r²SCAN ΔSCF on r²SCAN+rVV10 geometries gives a Hf atom (in Br2HHfO; bonded to O and 2 Br, and to 3 O of the surface) of the adsorbed product of the step O-HfBr3* + H2O → O-HfBr2(OH)* + HBr (earlier: HfBr4 binds at O-H and loses Br as HBr) on hydroxylated monoclinic HfO2(-111), with 2.3 terminal OH and 2.3 bridging OH per nm² (coverage 0.76 per nm²) (remark: its lab check passed, but had no case like this; the product may have lower forms; less sure for a transition metal in a compound) a Hf 4f7/2 chemical shift referenced to the substrate's own Hf 4f7/2 line of 0.40 eV and a relaxation contribution to the Hf 4f7/2 chemical shift with respect to the substrate peak of 0.12 eV.